Computed values

1. BuSH adsorbed on amorphous HfO2 with 6.7 OH per nm², associative (non-dissociative) adsorption at 0.84 nm⁻²: r2SCAN+rVV10 (remark: one small patch, and a learned potential made the glass) deformation energy of the surface 0.13 eV, deformation energy of the adsorbate 0.05 eV, interaction energy of the deformed adsorbate and surface -1.27 eV, nonlocal dispersion term of the adsorption energy -0.53 eV